WC gives TiSe [P63/mmc] (biaxially strained by +2.4% in the (0001) plane) a mean density of states in a window of roughly ±0.2 eV centred on E_F of 0.716 states/eV per atom and an average Fermi velocity of 2.534 10⁵ m/s.
r2SCAN meta-GGA predicts that HfTi2Nb2N5 [R3m] ([11-20] axis strained uniaxially by -1%) has a mean density of states in a window of roughly ±0.2 eV centred on E_F of 0.363 states/eV per atom, a total energy per atom referenced to zero strain of 1.409 meV atom⁻¹ and a uniaxial tensile stress (negative in compression) of -4.065 GPa.